DFT results

Task: estimate the MACE-MPA-0 (machine-learned potential) result for Zr_Sr in SrSb2 in P21/m (1 in 8).
Answer: substitution energy E_sub 1.37 eV

Q: What does r2SCAN+SOC give for Ba_Sr in SrLa2Ag in P4mm (1 in 8)?
A: The substitution energy E_sub is 0.09 eV.

Task: estimate the DFT-PBEsol result for Ge substituting for B (site 2 of 2) in NiB4O7 in Cmcm (6.25% Ge).
Answer: cell spin magnetic moment 7 μ_B and maximum local spin moment 1.480 μ_B

Task: estimate the DFT (LDA) result for TaCo2Al in Fm-3m (remark: doubtful: it includes the strain energy of another functional's geometry).
Answer: formation energy per atom -0.48 eV atom⁻¹

Task: estimate the DFT-PBEsol result for Pd7Au5 (100) in C2/m (6.4 Å film).
Answer: workfunction 5.35 eV

Task: estimate the r2SCAN+rVV10 result for Pt_Al (site 4 of 5) in TiAl3 in I4/mmm (8.33% Pt).
Answer: electronic density of states near the Fermi level (within about 0.4 eV) 0.485 states/eV per atom

Task: estimate the DFT-r2SCAN result for Mn_Rh in NbRh in P4/mmm (1 in 16) (remark: doubtful).
Answer: cell spin magnetic moment 2.934 μ_B

Q: What does DFT-PBEsol give for V_Cs^× in Cs2BaSn2S4 in C2/m (27-atom cell, from the pure elements)?
A: The formation energy is 2.16 eV.

Q: What does SevenNet-l3i5 (machine-learned potential) give for Se_As in BeZnGe2As4 in I-42m (1 in 16)?
A: The substitution energy E_sub is -0.47 eV.

Q: What does PBEsol+D3(BJ) give for Cu_i^× in In2AlN3 in R3 (24-atom cell)?
A: The theoretical largest Eg near the Fermi energy is 0.635 eV and the theoretical energy separation between the highest filled and lowest empty states is 0.000 eV.

Task: estimate the DFT-r2SCAN result for Zr_Ru in rutile RuO2 (12.5% Zr).
Answer: a 4.550 Å, c-axis lattice parameter 3.105 Å, average nearest-neighbor distance at the 6-coordinate dopant site 2.075 Å and lattice volume change on a per-atom basis 3.080 %

Task: estimate the MACE-MPA-0+D3(BJ) (machine-learned potential) result for Ca2CdI6 in P-31m.
Answer: modulus of rigidity (Hill average) 5.86 GPa, polycrystalline Young's modulus (Hill) 15.22 GPa, C11 32.66 GPa, C12 11.34 GPa, C13 6.44 GPa and C33 13.19 GPa

Task: estimate the DFT-HSE06 result for NaAcPb2SeS3 in Imm2.
Answer: average distance between Se and its 6 nearest neighbours 3.037 Å

Task: estimate the PBEsol+DMFT result for MgRhCo2C in P4/mmm.
Answer: maximum dynamically screened moment of a d shell in the paramagnetic state 0.475 μ_B and maximum short-time (τ = 0) d-shell moment 1.460 μ_B

Task: estimate the MACE-MPA-0+D3(BJ) (machine-learned potential) result for Sc6IrO12 in R-3.
Answer: volume 11.4 Å3/atom

Q: What does DFT-HSE06 give for LaFeSi2 in Cmcm?
A: The electronic density of states near the Fermi level (within about 0.2 eV) is 0.346 states/eV per atom.

Task: estimate the r2SCAN+rVV10 result for Ge substituting for Se in trigonal Se in P3121 (5.56% Ge).
Answer: theoretical energy separation between the highest filled and lowest empty states 0.000 eV

Q: What does DFT-PBEsol give for NiCu4Al2 in R3m?
A: The softest optical mode frequency at q = 0 (negative if unstable) is 58.28 1/cm.

Q: What does rVV10 give for V2O5 in P21/c?
A: The formation energy per atom is -2.42 eV atom⁻¹.
Measurements on V2O5 (orthorhombic, Pmmn) find a formation enthalpy of -1558 kJ/mol (298 K).

Task: estimate the MS-PBEl result for Fr4Mg2SeS3 in Cm.
Answer: volume 37.8 Å3/atom

Task: estimate the MVS result for Zn substituting for Fe in NbFeNiGa in I-4m2 (1 in 8).
Answer: electronic density of states near the Fermi level (within about 0.4 eV) 0.722 states/eV per atom, degree of spin polarisation around EF -34.43 % and cell spin magnetic moment 13.36 μ_B

Q: What does DFT-PBEsol give for the (010) surface of Ta2Ni5 in Ibam (10.9 Å film)?
A: The workfunction is 4.82 eV.

Task: estimate the DFT-HSE06 result for Ni_Mg in MgCu2SiS4 in Pmn21 (1 in 4).
Answer: theoretical energy separation between the highest filled and lowest empty states 1.513 eV, cell spin magnetic moment 2 μ_B and maximum local spin moment 1.537 μ_B

Task: estimate the DFT-r2SCAN result for SrMg2As2 in P-3m1.
Answer: theoretical electronic band gap 1.74 eV